[PBEsol] β-Si3N4(0001) with 6.0 NH2/nm² and 6.0 NH/nm², band of the symmetric N-H stretch of weakly hydrogen-bonded NH2 bonded to Si (one mode per cell) at the reacting site before the step N-HfCl(NH2)2* + NH3 → N-Hf(NH2)3* + HCl (earlier: HfCl4 binds at N-H and loses Cl as HCl, then NH3 replaces the grafted group's Cl with NH2, releasing HCl (twice)), 1.5 nm² cell (remark: such values missed their lab check in r2SCAN+rVV10): vibrational frequency in the harmonic approximation = 3382 cm^-1
[rev-vdW-DF2] aminated monoclinic HfO2(001), with 3.8 bridging NH2 and 3.8 bridging OH per nm², band of the antisymmetric N-H stretch of weakly hydrogen-bonded NH2 bonded to two Hf (2 modes per cell) at the reacting site after the step N-H* + HfCl4 → N-HfCl3* + HCl, 1.1 nm² cell (remark: such values missed their lab check in r2SCAN+rVV10; the product may have lower forms): ω_harm (intensity-weighted mean) = 3420 cm^-1
[PBEsol] bare Mo(110) surface, band of the C-C stretch of CH bonded to two C, Mo and Pt (mixed with the bend of CH bonded to two C and three Mo; the higher in wavenumber of 2 such; one mode per cell) at the reacting site after the step Pt(MeCp)Me3 → Pt(MeCp)Me2* + Me*, 1.1 nm² cell (remark: such values missed their lab check in r2SCAN+rVV10; other bonds also changed, which the equation doesn't show; the product may have lower forms): vibrational frequency in the harmonic approximation = 835 cm^-1
[r²SCAN+rVV10] α-cristobalite SiO2(101) with 4.9 single silanols per nm², loss peak (mostly the O-H stretch of weakly hydrogen-bonded OH bonded to Si; the lower in wavenumber of 2 such) in the infrared difference spectrum (after less before, reacting groups only, field normal to the surface, 20 cm-1 line width) of the step O-H* + SiMe3(OEt) → O-SiMe2(OEt)* + CH4, 1.6 nm² cell (remark: such values missed their lab check in r2SCAN+rVV10; the product may have lower forms): vibrational frequency in the harmonic approximation = 3696 cm^-1
[PBEsol] Ru(0001), with a quarter layer of O in hcp hollows (2×2), band of the symmetric Ru-C stretch of CH bonded to two C and Ru (one mode per cell) at the reacting site after the step RuCp2 → Ru(C5H5)* + C5H5*, 1.0 nm² cell (remark: such values missed their lab check in r2SCAN+rVV10; the product may have lower forms): vibrational frequency in the harmonic approximation = 365 cm^-1
[r²SCAN+rVV10] GaN(0001), with NH2 on three in four of the top Ga atoms and NH3 on the rest, band of the Ga-N stretch of NH2 bonded to Ga (mixed with the torsion of NH2 bonded to Ga; 11 modes per cell), 1.0 nm² cell (remark: the slab has an unscreened polarization field): ω_harm (intensity-weighted mean) = 552 cm^-1, harmonic frequency with H replaced by D = 483 cm^-1
[PBEsol at r²SCAN's lattice] HfZrO4 (HZO) (Pc), Si_{Hf}–C_{O} complex, polar orthorhombic phase, Hf and Zr in alternate (001) planes, charge +2, at a 4-fold site of O, C1 symmetry, local vibrational mode: the 2nd highest of 3, mainly a stretch of O-Si (remark: its lab check passed, but had no case like this; may lie within the host's longitudinal optical band): vibrational frequency in the harmonic approximation = 797 cm^-1
[r²SCAN+rVV10] hydroxylated α-Al2O3(0001) slab bearing 15.3 bridging OH per square nanometer of surface, band of the antisymmetric deformation of CH3 bonded to Si (6 modes per cell) at the reacting site before the step O-SiMe3* + Al2Me6 → O-Al2Me5* + SiMe4 (earlier: SiMe3(NMe2) binds at O-H and loses NMe2 as HNMe2), 1.4 nm² cell (remark: such values missed their lab check in r2SCAN+rVV10): ω_harm (intensity-weighted mean) = 1484 cm^-1, harmonic frequency with H replaced by D = 1071 cm^-1